Simulation summary

compound & space group & system & theory & remark & result \\
\hline
stishovite (SiO2) & P42/mnm & F substituting for O, 25% F & DFT (PBE) & doubtful & net magnetic moment of the simulation cell (spin only) 0.200 μ_B; highest spin magnetic moment among all atomic sites 0.055 μ_B \\
Sc3Zn2InO8 & Cm & Ti substituting for Sc (site 3 of 3), 1 in 6 & DFT (PBEsol) & - & lattice constant a 17.53 Å; length of lattice vector b 3.351 Å; lattice parameter c 5.842 Å; mean dopant–neighbour distance over the 5 closest atoms 1.913 Å; atomic volume change ΔΩ/Ω_0 -1.141 % \\
Sc₃InGa₂N₆ & C2/m, monoclinic & - & DFT (PBE) & - & formation energy -0.80 eV/atom \\
ZnSiCS & R3m, rhombohedral & - & PBE+D3(BJ) & - & bulk modulus B 69 GPa \\
perovskite YTiO3 & Pnma & (001) surface, 10.4 Å film & DFT-LDA & - & electronic density of states near the Fermi level (within about 0.2 eV) 0.594 states/eV per atom \\
Sc₃BiO₄S₂ & Amm2, orthorhombic & - & WC & doubtful: it includes the strain energy of another functional's geometry & energy relative to the composition-weighted average of Bi₂O₂S and Sc₂O₂S in their I4/mmm forms 34.88 meV/atom \\
ordered Mg₅Al₀.₅In₁.₅ & Cm, monoclinic & - & DFT (PBE) & - & calculated band gap 0.00 eV \\
ordered Hf₀.₅Zr₀.₅Al₃ & Cmcm, orthorhombic & - & MACE-MPA-0 (machine-learned potential) & - & formation energy -0.43 eV/atom \\